Within RPBE//r2SCAN+rVV10, the reaction O-H* + O-Ta(NMe2)4* → (O)2Ta(NMe2)3* + HNMe2 (later ligand exchange; following O-H* + Ta(NMe2)5 → O-Ta(NMe2)4* + HNMe2; the grafted Ta is bonded to two O of the surface) on hydroxylated monoclinic ZrO2(001), with 7.5 bridging OH per nm² (1.07 nm² cell) (remark: r2SCAN+rVV10 missed its lab check on barriers) is found to have a reaction barrier of -0.41 eV and a back-reaction barrier from the surface-bound products of 0.77 eV.
The reaction Zn-O + H2O → Zn-OH + H-O of one molecule with one Zn-O bond in amorphous phase of ZnSnO₃ (one 2.01 Å bond, chosen for its low-lying saddle point, between the attacked Zn (bonded to 4 O) and the leaving O (bonded to 2 Sn and 1 Zn, at 98° and 132° to the bond)) was studied in transition-state theory on r2SCAN+rVV10 (remark: not checked against measurements; a learned potential made the glass; other bonds change too; the search is unsure in glasses with a metal; no tunnelling or back reaction), where its log10 of the rate constant in s⁻¹ from the pre-reaction complex at 400 °C equals 9.9 and its log10 of the rate constant in s⁻¹ from the pre-reaction complex at 900 °C equals 11.6.
Within transition-state theory on HSE06-D3(BJ)//r2SCAN+rVV10, the reaction SiH4(g) → SiH3* + H* (dissociative adsorption; SiH3 goes to the Sb atom and H to the In atom) at two bonded surface atoms (bare In and bare Sb) on InSb(110) clean surface (1.80 nm² surface cell) (remark: r2SCAN+rVV10 missed its lab check on barriers) is found to have a log10 of the number of barrier crossings per second per free site from the gas at 1 Torr, 300 °C of -5.2, a log10 of the number of barrier crossings per second per free site from the gas at 1 Torr, 400 °C of -3.9, a log10 of the number of barrier crossings per second per free site from the gas at 1 Torr, 500 °C of -3.0, a log10 k_ads→TS (k in s⁻¹) at 300 °C of 0.6, a log10 k_ads→TS (k in s⁻¹) at 400 °C of 2.2 and a log10 k_ads→TS (k in s⁻¹) at 500 °C of 3.4.
Within r2SCAN molecular dynamics, one impact of a neutral 25 eV Ar atom on Si(100)-(2×1):OH,H (one OH and one H per dimer, same-side OH ordering along the row) (normal incidence, aimed 0.1 Å from the highest Si atom, on a line passing 0.97 Å from H 2.0 Å above the top and 0.73 Å from O 1.5 Å above the top, slab at 0 K) (remark: not checked against measurements; one trajectory, not a mean) is found to have an Ar reflection angle (from the surface normal) of 11 degrees and an angle between the incident and final velocities of the scattered Ar of 169 degrees.
the elementary step cyclo[CH(O)CH₂CH₂CHCHCH₂CH₂CH]* → cyclo[C(O)CH₂CH₂CHCHCH₂CH₂CH]* + H* on the Pt(111) surface was studied in optB88-vdW//rev-vdW-DF2 (remark: the same calculation in rev-vdW-DF2 missed its lab check; the barrier may be far too high, as the top wasn't joined to the reactant; no saddle, as the path falls straight to the products), where its energy of the highest point on the proposed path relative to the adsorbed reactant equals 0.29 eV.
gaseous Co(EtCp)F (name: (ethylcyclopentadienyl)fluorocobalt) was studied in binary-encounter-Bethe (BEB) theory on G0W0 levels//ωB97X-D3(BJ) (remark: not checked against measurements), where its total electron-impact ionization cross section at 10 eV equals 0.259 Å², its total electron-impact ionization cross section at 12 eV equals 0.836 Å², its total electron-impact ionization cross section at 15 eV equals 2.61 Å², its total electron-impact ionization cross section at 20 eV equals 6.76 Å², its total electron-impact ionization cross section at 30 eV equals 13.3 Å² and its total electron-impact ionization cross section at 50 eV equals 19.2 Å².
H in an interstitial position in zinc-blende AlSb (defect charge of +1) was studied in r²SCAN, where its minimum hydrogen–aluminum separation r_min equals 1.77 Å, its minimum hydrogen–antimony separation r_min equals 1.78 Å, its 2nd to 4th shortest H–Sb interatomic distance equals 3.45 Å, its d(H–Al) for the 2nd closest Al atom equals 3.49 Å and its d(H–Al) for the 3rd–4th nearest Al atoms equals 3.51 Å.
Within r²SCAN, a Zn atom (bonded to 4 O at 1.94 to 2.02 Å) in a-InGaZnO (In:Ga:Zn = 1:1:4) (quenched sample no. 5, free of defects) (remark: such values missed their lab check; a learned potential made the glass) is found to have a ⁶⁷Zn quadrupolar coupling constant C_Q of -10.2 MHz and an EFG asymmetry parameter η of 0.58.